Simulation summary

* Mg at the Σ9 (111)/(-1-15)[1-10] asymmetric tilt grain boundary in fcc Cu, one solute atom per 1.00 nm²: RPBE (remark: the same calculation in r2SCAN missed its lab check) segregation energy at the most stable site, relative to a substitutional site in bulk Cu (negative = favorable segregation) -0.40 eV